Simulation summary

We ran HSE06 ΔSCF on r²SCAN geometries on a Br-on-O substitution in monoclinic hafnia (charge -1, on the O site with 3 Hf at 2.04 to 2.14 Å, atom: Br with 4 Hf at 2.49 to 3.09 Å and 10 O at 2.60 to 3.20 Å, part of the defect) (remark: such values missed their lab check, which had only other elements) and found that its Br 3d core-level binding energy shift relative to substitutional Br on the O site in charge state +1 is -0.68 eV.